DFT results

löllingite (iron diarsenide)
functional: r2SCAN
vibrational contribution to the free energy at 50 K: 42 meV/atom
vibrational contribution to the free energy at 100 K: 41 meV/atom
vibrational contribution to the free energy at 200 K: 29 meV/atom
vibrational contribution to the free energy at 298 K: 8 meV/atom
vibrational contribution to the free energy at 600 K: -100 meV/atom
vibrational contribution to the free energy at 1000 K: -300 meV/atom

cubic FeGeMnTa [F-43m]
functional: r2SCAN
vibrational contribution to the free energy at 50 K: 41 meV/atom
vibrational contribution to the free energy at 100 K: 39 meV/atom
vibrational contribution to the free energy at 200 K: 26 meV/atom
vibrational contribution to the free energy at 298 K: 4 meV/atom
vibrational contribution to the free energy at 600 K: -106 meV/atom
vibrational contribution to the free energy at 1000 K: -312 meV/atom